An O atom (of a hydroxyl; neighbours In at 2.23 Å (which has 5 O), In at 2.28 Å (6 O), In at 2.52 Å (6 O); H at 0.974 Å; 0.97 Å from the defect) at interstitial H (charge +1; as a hydroxyl; nearest metals In at 2.4 Å, In at 2.6 Å, Ga at 2.9 Å, In at 3.0 Å and Ga at 3.1 Å) in amorphous-phase InGaZnO4 (1 eV broadening applied, energy calibrant: measured ZnO peak) was studied in r2SCAN with half a core hole (remark: such values missed their lab check; a learned potential made the glass), where its onset of the O K-edge absorption (where the cross-section reaches 0.25 Mb) equals 533.62 eV, its centroid of the O K-edge absorption (over 528 to 548 eV) equals 539.71 eV, its peak energy of the O K-edge absorption (1st of 2 peaks) equals 536.5 eV and its peak energy of the O K-edge absorption (2nd of 2 peaks) equals 540.4 eV.
adsorbed I atom on W(110) was studied in rev-vdW-DF2 (remark: this method missed its lab check), where its adsorption energy (negative if bound) equals -3.64 eV and its formation energy (against HI(g) and H2(g)) equals -2.51 eV.
Within rev-vdW-DF2, the Ir adatom on O-precovered Ir(211) (11.0 O/nm²) (surface cell area 1.09 nm²) (remark: this method missed its lab check on clean surfaces; the layer rearranges into a higher form than its reference, and a lower one may exist; an adsorbed state may be short-lived; the search may have missed a lower arrangement of the layer) is found to have a formation energy (against Ir(s)) of 1.26 eV and a change in adsorption energy from the clean surface (positive if weaker) of 0.74 eV.
Within scalar-relativistic r2SCAN, an isolated neutral C–In atom pair (lowest-lying state found, rV(r)/(Z_1Z_2) in atomic units) (remark: not checked against measurements) is found to have a screening function (1 Å apart) of 0.0113, a screening function (1.1 Å apart) of 0.00794, a screening function (1.2 Å apart) of 0.00543, a screening function (1.3 Å apart) of 0.00356, a screening function (1.4 Å apart) of 0.00216 and a screening function (1.5 Å apart) of 0.00113.
Within dielectric-dependent range-separated hybrid r2SCAN, potassium ad-atom on a free-standing InSe sheet one layer thick is found to have a most stable charge with Fermi level in mid gap of 1 e, a highest stable charge of 1 e and a lowest stable charge of 0.00 e.
Within harmonic transition-state theory on RPBE//rev-vdW-DF2, CHNH2* dissociation to CHNH* + H* at the (321) surface of molybdenum is found to have a log10 of the forward rate constant in s⁻¹ (200 °C) of 3.9, a log10 of the forward rate constant in s⁻¹ (300 °C) of 5.5, a log10 of the forward rate constant in s⁻¹ (400 °C) of 6.6 and a log10 of the backward rate constant in s⁻¹ (300 °C, per site at unit coverages) of -3.5.
Within binary-encounter-Bethe (BEB) theory on Hartree-Fock orbitals with an ωB97M-V threshold, gaseous Zn(OH) (name: hydroxozinc) (remark: not checked against measurements) is found to have a peak total electron-impact ionization cross section of 4.87 Å² and an electron energy at the peak of the ionization cross section of 88 eV.
A surface Cu atom (bonded to H and 9 Cu; level with the adsorbate-free surface's top heavy atom; one of 4 alike) beside the adsorbed product of the step H2 → H* + H* (H2 dissociates at a bond to H) on clean Cu(111) surface (1.14 nm⁻² coverage) was studied in r2SCAN ΔSCF on r2SCAN+rVV10 geometries (remark: the product may have lower forms), where its core-level Cu 2p3/2 binding energy (from the Fermi level, calibrated to one measured line) equals 932.70 eV, its core-level Cu 2p3/2 binding-energy shift (relative to the substrate's own line) equals -0.10 eV, its initial-state part of the Cu 2p3/2 shift (relative to the substrate's own line) equals -0.13 eV and its final-state (screening) part of the Cu 2p3/2 shift (relative to the substrate's own line) equals 0.03 eV.
A C atom (in C13H17HfO; bonded to 3 H and C; 6.1 Å above the adsorbate-free surface's top heavy atom) of the adsorbed product of the step Si-H* + Hf(MeCp)2Me(OMe) → Si-Hf(MeCp)2(OMe)* + CH4 on Si(100)-(2×1), with one H on each dimer atom (coverage 0.85 per nm²) was studied in HSE06 ΔSCF on r2SCAN+rVV10 geometries (remark: its lab check passed, but had no case like this; the product may have lower forms), where its core-level C 1s binding energy (from the vacuum level of the adsorbate-free surface, calibrated to one measured line) equals 290.72 eV.
gaseous Mo(EtCp)(NO)⁻ (quartet, anion of: (ethylcyclopentadienyl)(nitrosyl)molybdenum) was studied in ωB97M-V//ωB97X-D3(BJ) (remark: the doublet is spin-contaminated, so the true gap may differ much), where its electronic energy of the doublet relative to the quartet equals 0.41 eV.
dissociative electron capture by gaseous SnH2(NH2) to form the SnH2⁻ anion and neutral NH2 was studied in ωB97M-V//ωB97X-D3(BJ) (remark: not checked against measurements), where its thermochemical threshold energy at 0 K equals 0.94 eV.
A Pb substitutional on Hf in baddeleyite-type hafnia (ground-state structure at each charge state q) was studied in HSE06 (remark: the supercell may bias an open shell's anisotropy; not checked against measurements), where its change in formation energy at a hydrostatic volume change of -1.5% (charge +1, Fermi level at the valence band top) equals 92 meV, its change in formation energy at a hydrostatic volume change of +1.5% (charge +1, Fermi level at the valence band top) equals -102 meV, its change in formation energy at -2% biaxial strain in the (001) plane (charge +1, Fermi level at the valence band top) equals 83 meV, its change in formation energy at +2% biaxial strain in the (001) plane (charge +1, Fermi level at the valence band top) equals -160 meV, its change in formation energy at -1% strain under uniaxial stress along [100] (charge +1, Fermi level at the valence band top) equals 9 meV and its change in formation energy at +1% strain under uniaxial stress along [100] (charge +1, Fermi level at the valence band top) equals -17 meV.